Ba2Au6GaAl (C2/m) by r²SCAN => interband ε2 (0.5 eV) 62, interband ε2 (0.75 eV) 52, interband ε2 (1 eV) 35, interband ε2 (1.25 eV) 25, interband ε2 (1.5 eV) 18, interband ε2 (2 eV) 14
Ti8C3Sb2N3 (P-3m1) by r²SCAN => interband ε2 (0.5 eV) 69, interband ε2 (0.75 eV) 56, interband ε2 (1 eV) 56, interband ε2 (1.25 eV) 39, interband ε2 (1.5 eV) 27, interband ε2 (2 eV) 18
Nb3V3Ir2 (Pmm2) by r²SCAN => interband ε2 (3 eV) 18, interband ε2 (5 eV) 13
Y2Ir2Zn3 (C2/m) by r²SCAN => interband ε2 (3 eV) 11, interband ε2 (5 eV) 7.2
Rh2PtSb (Immm) by r²SCAN => interband ε2 (3 eV) 12, interband ε2 (5 eV) 8.0
Ti4Nb2Mo (P-1) by r²SCAN => interband ε2 (3 eV) 18, interband ε2 (5 eV) 11
Sr3CaZn8 (R3m) by r²SCAN => interband ε2 (0.5 eV) 67, interband ε2 (0.75 eV) 46, interband ε2 (1 eV) 40, interband ε2 (1.25 eV) 42, interband ε2 (1.5 eV) 20, interband ε2 (2 eV) 6.6
RhAu2Zn6 (C2/m) by r²SCAN => interband ε2 (3 eV) 14, interband ε2 (5 eV) 6.5
UCo6Ge6 (P6/mmm) by r²SCAN => interband ε2 (3 eV) 15, interband ε2 (5 eV) 14
HfCuSiP (P4/nmm) by r²SCAN => interband ε2 (3 eV) 15, interband ε2 (5 eV) 15
CaLa2Ga6 (P6/mmm) by r²SCAN => interband ε2 (3 eV) 15, interband ε2 (5 eV) 9.3
RuIr5Ga6 (Immm) by r²SCAN => interband ε2 (3 eV) 13, interband ε2 (5 eV) 7.0